Simulation summary

Task: estimate the HSE result for the Co_In defect in AlInP2 [P-4m2].
Answer: distance from the Co atom to its nearest neighbour, P (charge 0) 2.37 Å, displacement of the Co atom from the lattice site (charge 0) 0.02 Å, distance from the Co atom to its nearest neighbour, P (charge -1) 2.37 Å and displacement of the Co atom from the lattice site (charge -1) 0.01 Å